First-principles data

formula, case, theory, remark, ΔH_298K for the reaction [eV]
reaction Ru(dmpd)2(g) + 14 HCOOH(g) → Ru(s) + 28 CO(g) + 25 H2(g), "dmpd: 2,4-dimethylpentadienyl", ωB97M-V with measured sublimation enthalpies, this method missed its lab check, 22.42
reaction Rh(CH2CHCHCH2)Cp(g) + 1/2 CH3OH(g) → Rh(s) + CH2CHCHCH2(g) + 1/2 HCHO(g) + 5/2 C2H2(g) + 1/2 H2(g), -, ωB97M-V with measured sublimation enthalpies, this method missed its lab check, 4.77
reaction Mo((CH3)3CN)2Cl2(g) + 4 (CH3)3CNH2(g) → Mo(s) + 6 HCN(g) + 18 CH3(g) + 2 HCl(g), -, ωB97M-V with measured sublimation enthalpies, this method missed its lab check, 42.51